With r2SCAN+rVV10 with HSE06 band edges, we obtain for Fm-3m HoTe(100) on I4/mcm TlInTe2(211) (remark: this method failed a lab check: a barrier's change between two metals on one substrate; 4f levels left out) an n-SBH of 0.126 eV and a p-SBH of 0.787 eV.
With r2SCAN with HSE06 band edges, we obtain for ZrGe2 on InAs(001) (remark: this method failed a lab check: a barrier's change between two contacts on one III–V crystal; this method failed a lab check: a barrier's change between two nitrides or other such compounds on Si or Ge) an n-SBH of -0.237 eV and a p-SBH of 0.486 eV.
Calculations on the platinum diselenide monolayer/1T-TaS2 interface with r2SCAN+rVV10 with HSE06 band edges (remark: this method failed a lab check: a barrier's change between two contacts, against spectra) yield an n-SBH of 0.965 eV and a p-SBH of 0.777 eV.
Calculations on vanadium/silicon(100) with r2SCAN with HSE06 band edges yield an n-SBH of 0.442 eV and a p-SBH of 0.677 eV. When V on Si is measured, the Schottky barrier for electrons is 0.55 eV (lightly doped n-type, diode saturation current).
Calculations on Cu(111) on WO3(001) (monoclinic tungsten trioxide structure) with r2SCAN+rVV10 with HSE06 band edges yield an n-SBH of 0.214 eV.
Calculations on P-62m Pt2Ge(10-10) on C2/m MgV2O6(001) with r2SCAN+rVV10 with HSE06 band edges (remark: this method failed a lab check: a barrier's change between two metals on one substrate) yield an n-SBH of 0.745 eV and a p-SBH of 3.24 eV.
With r2SCAN+rVV10 with HSE06 band edges, we obtain for P42/mnm MoO2(001) on P21/c La2SiO5(10-1) (remark: this method failed a lab check: a barrier's change between two metals on one substrate) an n-SBH of 3.19 eV and a p-SBH of 3.05 eV.
Calculations on Fm-3m Ir(100) on I4/mmm Ba2ZnN2(001), fit 2 with r2SCAN+rVV10 with HSE06 band edges (remark: this method failed a lab check: a barrier's change between two metals on one substrate) yield an n-SBH of 0.993 eV and a p-SBH of 0.191 eV.
With r2SCAN+rVV10 with HSE06 band edges, we obtain for the nickel monoaluminide (110)/potassium chloride (001) interface an n-SBH of 3.89 eV.
Calculations on indium phosphide (110) (F-43m) covered by pentamolybdenum trisilicide (110) (I4/mcm) with r2SCAN+rVV10 with HSE06 band edges (remark: this method failed a lab check: a barrier's change between two metals on one substrate) yield an n-SBH of 0.499 eV and a p-SBH of 0.883 eV.
Calculations on iron trigallide (101) (P42/mnm) covered by titanium nitride (100) (Fm-3m), coincidence cell 2 with r2SCAN+rVV10 with HSE06 band edges (remark: this method failed a lab check: a barrier's change between two metals on one substrate) yield an n-SBH of 0.340 eV and a p-SBH of 0.581 eV.
With r2SCAN+rVV10 with HSE06 band edges, we obtain for strontium titanate (100) (Pm-3m) covered by zirconium tritelluride (001) (P21/m) (remark: this method failed a lab check: a barrier's change between two metals on one substrate) an n-SBH of 1.57 eV and a p-SBH of 1.76 eV.
Calculations on cadmium sulfide (110) (F-43m) covered by niobium diarsenide (001) (C2/m) with r2SCAN+rVV10 with HSE06 band edges (remark: this method failed a lab check: a barrier's change between two metals on one substrate) yield an n-SBH of -0.00735 eV and a p-SBH of 2.12 eV.
With r2SCAN+rVV10 with HSE06 band edges, we obtain for the hafnium disulfide monolayer/osmium(0001) interface (remark: this method failed a lab check: a barrier's change between two contacts, against spectra) an n-SBH of 0.423 eV and a p-SBH of 1.63 eV.
Calculations on calcium hydride chloride (001) (P4/nmm) covered by aluminum(100) (Fm-3m) with r2SCAN+rVV10 with HSE06 band edges (remark: this method failed a lab check: a barrier's change between two metals on one substrate) yield an n-SBH of 1.99 eV and a p-SBH of 2.93 eV.
With r2SCAN+rVV10 with HSE06 band edges, we obtain for BiGaO3(010) (Pcca) covered by aluminum(111) (Fm-3m) (remark: this method failed a lab check: a barrier's change between two metals on one substrate) an n-SBH of 1.20 eV and a p-SBH of 1.74 eV.
With r2SCAN with HSE06 band edges, we obtain for silver/Ga2AsSb(110) (remark: this method failed a lab check: a barrier's change between two contacts on one III–V crystal; this method failed a lab check: a barrier's change between two nitrides or other such compounds on Si or Ge) an n-SBH of 0.253 eV and a p-SBH of 0.159 eV.
With r2SCAN+rVV10 with HSE06 band edges, we obtain for Pm-3m VIr3(100) on Pnma Sb2S3(100) (remark: this method failed a lab check: a barrier's change between two metals on one substrate) an n-SBH of 1.06 eV and a p-SBH of 0.724 eV.
Calculations on ceria(111) (Fm-3m) covered by lanthanum monotelluride (100) (Fm-3m) with r2SCAN+rVV10 with HSE06 band edges (remark: this method failed a lab check: a barrier's change between two metals on one substrate) yield an n-SBH of 0.705 eV and a p-SBH of 2.77 eV.
With r2SCAN+rVV10 with HSE06 band edges, we obtain for KErS2(0001) (R-3m) covered by palladium monosilicide (101) (Pnma) (remark: this method failed a lab check: a barrier's change between two metals on one substrate; 4f levels left out) an n-SBH of 2.94 eV and a p-SBH of 0.261 eV.
Calculations on aluminum arsenide (110) (F-43m) covered by niobium nitride (10-10) (P-6m2) with r2SCAN+rVV10 with HSE06 band edges (remark: this method failed a lab check: a barrier's change between two metals on one substrate) yield an n-SBH of 1.02 eV and a p-SBH of 0.957 eV.
Calculations on barium trisulfide (100) (P-421m) covered by copper(100) (Fm-3m), coincidence cell 3 with r2SCAN+rVV10 with HSE06 band edges (remark: this method failed a lab check: a barrier's change between two metals on one substrate) yield an n-SBH of 1.03 eV and a p-SBH of 1.42 eV.
With r2SCAN+rVV10 with HSE06 band edges, we obtain for barium tungstate (001) (I41/a) covered by nickel diantimonide (110) (Pnnm) (remark: this method failed a lab check: a barrier's change between two metals on one substrate) an n-SBH of 2.23 eV and a p-SBH of 3.99 eV.
With r2SCAN+rVV10 with HSE06 band edges, we obtain for silver gallium telluride (101) (I-42d) covered by dysprosium dihydride (111) (Fm-3m) (remark: this method failed a lab check: a barrier's change between two metals on one substrate; 4f levels left out) an n-SBH of 0.143 eV and a p-SBH of 0.915 eV.